Formula, Space group, Case, Functional, Remark, Result, lab value
GaN, "P-6m2, hexagonal", -, PBE+D3(BJ), -, density 6.885 g/cm³; mean distance to the nearest neighbour 2.166 Å; lattice constant a 2.955 Å; lattice constant c 2.670 Å; shortest distance from Ga to another atom 2.166 Å, GaN (P63mc): density 6.1 g/cm³ (298 K)
WS₃, "Pm-3m, cubic", at 4 GPa, GGA-PBEsol, -, density 4.826 g/cm³; mean distance to the nearest neighbour 2.292 Å; shortest distance from W to another atom 2.292 Å, -
Y2Sc2GaN5, R3m, -, GGA-PBEsol, -, density 5.615 g/cm³; mean distance to the nearest neighbour 2.274 Å; lattice constant a 3.262 Å; lattice constant c 39.22 Å; mean distance from the Ga site to its 6 nearest neighbours 2.212 Å, -
NiBi₂SnO₆, "Cm, monoclinic", -, GGA-PBE, not the ground state, density 8.031 g/cm³; mean distance to the nearest neighbour 2.046 Å; lattice constant a 5.976 Å; lattice constant b 5.796 Å; lattice constant c 8.262 Å; β of the conventional cell 92.40 °, -
BeF₂, "Fm-3m, cubic", -, GGA-PBE, -, density 3.278 g/cm³; mean distance to the nearest neighbour 1.977 Å; lattice constant a 4.567 Å; shortest distance from Be to another atom 1.977 Å, BeF2 (amorphous): density 1.986 g/cm³ (298 K)
HfTaC₂, "Cm, monoclinic", -, r2SCAN meta-GGA, -, density 13.59 g/cm³; mean distance to the nearest neighbour 2.256 Å; lattice constant a 10.17 Å; lattice constant b 4.532 Å; lattice constant c 6.431 Å; β of the conventional cell 108.5 °, "Ta0.5Hf0.5C (alloy, rock salt, Fm-3m): density 13.6 g/cm³ (X-ray diffraction)"
CaZnO2, R-3m, -, GGA-PBEsol, -, density 4.998 g/cm³; mean distance to the nearest neighbour 2.224 Å; lattice constant a 3.224 Å; lattice constant c 15.22 Å; shortest distance from Zn to another atom 2.195 Å, -
ordered SrSn₀.₅Ge₀.₅F₄, "P4mm, tetragonal", -, r2SCAN+rVV10, -, density 4.871 g/cm³; mean distance to the nearest neighbour 2.204 Å; lattice constant a 4.178 Å; lattice constant c 10.13 Å; mean distance from the Sr site to its 13 nearest neighbours 2.775 Å, -
ordered ZnZr₀.₅Ti₀.₅O₃, "R3, rhombohedral", -, GGA-PBEsol, -, density 5.378 g/cm³; mean distance to the nearest neighbour 1.917 Å; lattice constant a 5.194 Å; lattice constant c 14.50 Å; mean distance from the Zn site to its 3 nearest neighbours 1.975 Å, -
CoAlNi, P3m1, -, GGA-PBEsol, -, density 7.020 g/cm³; mean distance to the nearest neighbour 2.458 Å; lattice constant a 2.600 Å; lattice constant c 5.844 Å; mean distance from the Al site to its 12 nearest neighbours 2.529 Å, -
ordered In₀.₅Ga₀.₅P, "R-3m, rhombohedral", -, GGA-PBEsol, -, density 5.573 g/cm³; mean distance to the nearest neighbour 2.599 Å; lattice constant a 3.730 Å; lattice constant c 18.29 Å; mean distance from the P site to its 6 nearest neighbours 2.641 Å, -
Hf₃ScTi₄Si₈, "Pm, monoclinic", -, GGA-PBEsol, -, density 6.589 g/cm³; mean distance to the nearest neighbour 2.512 Å; lattice constant a 6.717 Å; lattice constant b 3.669 Å; lattice constant c 10.19 Å; β of the conventional cell 90.14 °, -
CdSiNCl, "P3m1, trigonal", -, rev-vdW-DF2, -, density 4.378 g/cm³; mean distance to the nearest neighbour 2.101 Å; lattice constant a 3.156 Å; lattice constant c 16.70 Å; mean distance from the N site to its first shell of neighbours 1.996 Å, -
TaWS2Se2, P3m1, -, rev-vdW-DF2, -, density 8.143 g/cm³; mean distance to the nearest neighbour 2.490 Å; lattice constant a 3.310 Å; lattice constant c 12.61 Å; mean distance from the Ta site to its 6 nearest neighbours 2.525 Å, -
RbTlO, P4/nmm, -, GGA-PBEsol, -, density 5.471 g/cm³; mean distance to the nearest neighbour 2.316 Å; lattice constant a 5.076 Å; lattice constant c 7.207 Å; mean distance from the Tl site to its first shell of neighbours 2.077 Å, -
Zn4GeS6, Cc, -, GGA-PBEsol, -, density 4.025 g/cm³; mean distance to the nearest neighbour 2.275 Å; lattice constant a 11.64 Å; lattice constant b 6.787 Å; lattice constant c 11.63 Å; β of the conventional cell 109.0 °, -